compound; case; method; remark; result
amorphous SiO2 with 4.1×10¹⁴ OH/cm²; "reaction [C4H10O3P]* + Ru(chd)(CO)3 → [C4H10O3P]Ru(chd)(CO)2* + CO (Ru(chd)(CO)3 = tricarbonyl(1,3-cyclohexadiene)ruthenium) at a full inhibitor layer of butylphosphonic acid (bound by BuPO3H2 + OH* → PC4H10O3* + H2O; 3.4 per nm²), less one molecule per cell,, 1.45 nm² supercell, gas pressure 10 Pa"; transition-state theory on r²SCAN+rVV10; "not checked against measurements; no saddle was found; one patch of a glass that a learned potential made; the products lie above the transition state; the slab has a lower form; with estimated vibrations"; "log10 of the net rate per site in s⁻¹ at 150 °C, for this reaction in the absence of competing ones -9.4; log10 of the net rate per site in s⁻¹ at 250 °C, for this reaction in the absence of competing ones -7.6; log10 of the net rate per site in s⁻¹ at 350 °C, for this reaction in the absence of competing ones -6.4"
amorphous HfO2 with 6.7×10¹⁴ OH/cm²; "reaction [C5H13O2Si]* + HfCp(NMe2)3 → NMe2* + [C5H13O2Si]Hf(C5H5)(NMe2)2* (HfCp(NMe2)3 = (cyclopentadienyl)tris(dimethylamido)hafnium) at a full inhibitor layer of trimethoxy(propyl)silane (bound by Si(nPr)(OMe)3 + H* → SiC5H13O2* + CH4O; 2.5 per nm²), 1.19 nm² supercell, gas pressure 10 Pa"; transition-state theory on optB88-vdW//r²SCAN+rVV10; "not checked against measurements; from a constrained structure, not a true saddle; one patch of a glass that a learned potential made; the final products' energy is unknown; with estimated vibrations"; "log10 of the net rate per site in s⁻¹ at 150 °C, for this reaction in the absence of competing ones -34.0; log10 of the net rate per site in s⁻¹ at 250 °C, for this reaction in the absence of competing ones -28.9; log10 of the net rate per site in s⁻¹ at 350 °C, for this reaction in the absence of competing ones -25.4"
clean (100)-oriented TiN surface; "reaction [C2H3O2]* + Ru(chd)(CO)3 → [C2H3O2]Ru(chd)(CO)2* + CO (Ru(chd)(CO)3 = tricarbonyl(1,3-cyclohexadiene)ruthenium) at a full inhibitor layer of acetic acid (bound by AcOH → C2H3O2* + ½ H2; 5.6 per nm²), 1.78 nm² supercell, gas pressure 10 Pa"; transition-state theory on rev-vdW-DF2//r²SCAN+rVV10; "not checked against measurements; from a constrained structure, not a true saddle; its electronic state is in doubt; the final products' energy is unknown; with estimated vibrations"; "log10 of the net rate per site in s⁻¹ at 150 °C, for this reaction in the absence of competing ones -50.3; log10 of the net rate per site in s⁻¹ at 250 °C, for this reaction in the absence of competing ones -41.2; log10 of the net rate per site in s⁻¹ at 350 °C, for this reaction in the absence of competing ones -35.0"
bare Ru(0001); "reaction Ta(NMe2)5 → C10H29N5Ta* + H* (by C-H scission; Ta(NMe2)5 = pentakis(dimethylamido)tantalum) at a full inhibitor layer of acetylacetone (enol) (bound by Hacac → C5H7O2* + ½ H2; 2.5 per nm²), less one molecule per cell,, 1.57 nm² cell, gas at 10 Pa"; transition-state theory on optB88-vdW//r²SCAN+rVV10; "not checked against measurements; a product has no bond to the surface, and might desorb; assumes that the H is carried off; with estimated vibrations"; "log10 of the net rate per site in s⁻¹ at 150 °C, for this reaction in the absence of competing ones -1.1; log10 of the net rate per site in s⁻¹ at 250 °C, for this reaction in the absence of competing ones -2.1; log10 of the net rate per site in s⁻¹ at 350 °C, for this reaction in the absence of competing ones -2.7"
bare W(110); "reaction HfCl4 → HfCl3* + Cl* at a full inhibitor layer of 3-hexyne (bound by hexyne → C6H9* + ½ H2; 3.4 per nm²), less one molecule per cell,, 1.48 nm² cell, gas at 10 Pa"; transition-state theory on rev-vdW-DF2//r²SCAN+rVV10; "not checked against measurements; from a constrained structure, not a true saddle; the top may be a constrained point on the way into the layer; with estimated vibrations"; "log10 of the net rate per site in s⁻¹ at 150 °C, for this reaction in the absence of competing ones 1.8; log10 of the net rate per site in s⁻¹ at 250 °C, for this reaction in the absence of competing ones 1.2; log10 of the net rate per site in s⁻¹ at 350 °C, for this reaction in the absence of competing ones -0.5"
a-Si3N4 slab terminated by NH2 (4.3 nm⁻²) and NH (4.3 nm⁻²); "reaction Mo(PhEt)2 → Mo(PhEt)* + PhEt (Mo(PhEt)2 = bis(ethylbenzene)molybdenum) at a full inhibitor layer of acetylacetone (enol) (bound by Hacac + NH2* → C5H7O2* + NH3; 3.4 per nm²), 1.16 nm² supercell, gas pressure 10 Pa"; transition-state theory on optB88-vdW//r²SCAN+rVV10; "not checked against measurements; from a constrained structure, not a true saddle; its edge-sharing tetrahedra may be unusually reactive; one patch of a glass that a learned potential made; the final products' energy is unknown; the slab has a lower form; with estimated vibrations"; "log10 of the net rate per site in s⁻¹ at 150 °C, for this reaction in the absence of competing ones -86.7; log10 of the net rate per site in s⁻¹ at 250 °C, for this reaction in the absence of competing ones -70.8; log10 of the net rate per site in s⁻¹ at 350 °C, for this reaction in the absence of competing ones -60.0"
amorphous TiO2 with 4.1×10¹⁴ OH/cm²; "reaction O-H* + Ru(tmm)(CO)3 → O-Ru(CO)3(tmm·H)* (Ru(tmm)(CO)3 = tricarbonyl(trimethylenemethane)ruthenium) at a full inhibitor layer of trimethoxy(propyl)silane (bound by Si(nPr)(OMe)3 + H* → SiC5H13O2* + CH4O; 2.0 per nm²), 1.46 nm² supercell, gas pressure 10 Pa"; transition-state theory on ωB97M-V//r²SCAN+rVV10; "not checked against measurements; one patch of a glass that a learned potential made; the product can fall back, so it assumes a further step that takes 1 s; with estimated vibrations"; "log10 of the net rate per site in s⁻¹ at 150 °C, for this reaction in the absence of competing ones -18.0; log10 of the net rate per site in s⁻¹ at 250 °C, for this reaction in the absence of competing ones -14.7; log10 of the net rate per site in s⁻¹ at 350 °C, for this reaction in the absence of competing ones -13.5"
amorphous Al2O3 with 7.2×10¹⁴ OH/cm²; "reaction [C4H9O3P]H* + Ru(EtCp)2 → [C4H9O3P]Ru(EtCp)* + EtCpH (Ru(EtCp)2 = bis(ethylcyclopentadienyl)ruthenium) at a full inhibitor layer of butylphosphonic acid (bound by BuPO3H2 + OH* → PC4H10O3* + H2O; 5.4 per nm²), 1.11 nm² supercell, gas pressure 10 Pa"; transition-state theory on HSE06-D3(BJ)//r²SCAN+rVV10; "not checked against measurements; an unconfirmed saddle; one patch of a glass that a learned potential made; the reference layer relaxed to a lower form; the separated products may be too high; the slab has a lower form; with estimated vibrations"; "log10 of the net rate per site in s⁻¹ at 150 °C, for this reaction in the absence of competing ones -42.5; log10 of the net rate per site in s⁻¹ at 250 °C, for this reaction in the absence of competing ones -34.8; log10 of the net rate per site in s⁻¹ at 350 °C, for this reaction in the absence of competing ones -29.6"
clean Cu(111); "reaction HfCl4 → HfCl3* + Cl* at a full inhibitor layer of CF3COOH (bound by CF3COOH → C2O2F3* + ½ H2; 6.1 per nm²), less one molecule per cell,, 1.48 nm² supercell, gas pressure 10 Pa"; transition-state theory on rev-vdW-DF2//r²SCAN+rVV10; "not checked against measurements; from a constrained structure, not a true saddle; the inhibitors move aside, over an unknown barrier; the product can fall back, so it assumes a further step that takes 1 s; the top may be a constrained point on the way into the layer; with estimated vibrations"; "log10 of the net rate per site in s⁻¹ at 150 °C, for this reaction in the absence of competing ones -1.5; log10 of the net rate per site in s⁻¹ at 250 °C, for this reaction in the absence of competing ones -3.5; log10 of the net rate per site in s⁻¹ at 350 °C, for this reaction in the absence of competing ones -4.8"
clean C54-TiSi2(001) surface; "reaction [C4H9S]* + MoCl5 → Cl* + [C4H9S]MoCl4 at a full inhibitor layer of butanethiol (bound by BuSH → C4H9S* + H*; 5.1 per nm²), 1.57 nm² supercell, gas pressure 10 Pa"; transition-state theory on rev-vdW-DF2//r²SCAN+rVV10; "not checked against measurements; each molecule is taken to wait as the bound ion; from a constrained structure, not a true saddle; other bonds change too; the adsorbed precursor is ionized, so this holds only at about one per cell; the slab has a lower form; with estimated vibrations"; "log10 of the net rate per site in s⁻¹ at 250 °C, for this reaction in the absence of competing ones -6.5; log10 of the net rate per site in s⁻¹ at 400 °C, for this reaction in the absence of competing ones -5.6; log10 of the net rate per site in s⁻¹ at 550 °C, for this reaction in the absence of competing ones -5.0"
clean Co(0001); "reaction [C5H7O2]* + CoCp2 → C5H5* + [C5H7O2]Co(C5H5)* (CoCp2 = bis(cyclopentadienyl)cobalt) at a full inhibitor layer of acetylacetone (enol) (bound by Hacac → C5H7O2* + ½ H2; 2.7 per nm²), 1.47 nm² supercell, gas pressure 10 Pa"; transition-state theory on rev-vdW-DF2//r²SCAN+rVV10; "not checked against measurements; a structure isn't fully relaxed; from a constrained structure, not a true saddle; the final products' energy is unknown; with estimated vibrations"; "log10 of the net rate per site in s⁻¹ at 150 °C, for this reaction in the absence of competing ones -39.0; log10 of the net rate per site in s⁻¹ at 250 °C, for this reaction in the absence of competing ones -31.8; log10 of the net rate per site in s⁻¹ at 350 °C, for this reaction in the absence of competing ones -26.9"
clean Mo(110); reaction benzotriazole → C6H4N3* + H* (by N-H scission), 1.12 nm² supercell, gas pressure 10 Pa; transition-state theory on optB88-vdW//r²SCAN+rVV10; "r2SCAN+rVV10 missed its lab check on sticking probabilities; with estimated vibrations"; "log10 of the net rate per site in s⁻¹ at 150 °C, for this reaction in the absence of competing ones 2.7; log10 of the net rate per site in s⁻¹ at 250 °C, for this reaction in the absence of competing ones 4.2; log10 of the net rate per site in s⁻¹ at 350 °C, for this reaction in the absence of competing ones 4.3; log10 of the net rate per site in s⁻¹ at 450 °C, for this reaction in the absence of competing ones 4.3"